At the r2SCAN molecular dynamics level, the As primary knock-on atom (PKA) in InGaAs2 (single 11.9 eV PKA trajectory in CuAu-ordered zinc blende, 144-atom cell, T = 0 K, struck atom bonded to 2 Ga and 2 In, kick [0.53 -1 -0.79] at 57° from the nearest bond, line passing 1.5 Å from the In atom 4.7 Å ahead) shows an instantaneous KE of the primary recoil (t = 7.09 fs) of 11.33 eV, an instantaneous KE of the primary recoil (t = 9.17 fs) of 11.02 eV, an instantaneous KE of the primary recoil (t = 13.43 fs) of 10.35 eV, an instantaneous KE of the primary recoil (t = 17.82 fs) of 9.69 eV, an instantaneous KE of the primary recoil (t = 27.02 fs) of 8.75 eV and an instantaneous KE of the primary recoil (t = 41.72 fs) of 7.19 eV. At the r2SCAN molecular dynamics level, the Si primary knock-on atom (PKA) in SiO2 (α-quartz phase, one run, 32.6 eV primary knock-on atom with 4 bonds to O, 180 atoms, T = 0 K, initial velocity along [-0.41 0.18 0.24 -1] at 51° to one of its bond vectors, aimed 1.2 Å off the O atom 1.1 Å ahead) shows an instantaneous KE of the primary recoil (t = 413.59 fs) of 0.00 eV. According to r2SCAN molecular dynamics, the Se primary knock-on atom (PKA) in WSe2 (polytype 2H, knock-on atom with 3 bonds to W, 150-atom box at 0 K, r2SCAN+rVV10 cell parameters, knock-on direction roughly 3° from [10-10] and 65° away from heading toward a bonded neighbor, W atom 3.9 Å ahead lying 1.5 Å off the launch axis, initial kinetic energy 51.4 eV, one simulation) has an instantaneous KE of the primary recoil (t = 62.08 fs) of 10.77 eV, an instantaneous KE of the primary recoil (t = 94.17 fs) of 3.45 eV, an instantaneous KE of the primary recoil (t = 140.08 fs) of 0.64 eV, an instantaneous KE of the primary recoil (t = 208.18 fs) of 0.20 eV, an instantaneous KE of the primary recoil (t = 308.52 fs) of 0.23 eV and an instantaneous KE of the primary recoil (t = 464.94 fs) of 0.16 eV. At the r2SCAN molecular dynamics level, the P primary knock-on atom (PKA) in GaP [F-43m] (PKA coordinated by 4 Ga, 144-atom supercell, 0 K, recoil direction [1 0.08 0.09], 55° from the direction to a bonded neighbor, impact parameter 1.4 Å with the Ga atom 4.3 Å ahead, single trajectory, PKA energy 15.7 eV) shows an instantaneous KE of the primary recoil (t = 39.7 fs) of 2.92 eV, an instantaneous KE of the primary recoil (t = 57.13 fs) of 1.24 eV, an instantaneous KE of the primary recoil (t = 89.73 fs) of 0.28 eV, an instantaneous KE of the primary recoil (t = 131.38 fs) of 0.62 eV, an instantaneous KE of the primary recoil (t = 196.56 fs) of 0.80 eV and an instantaneous KE of the primary recoil (t = 289.37 fs) of 0.34 eV.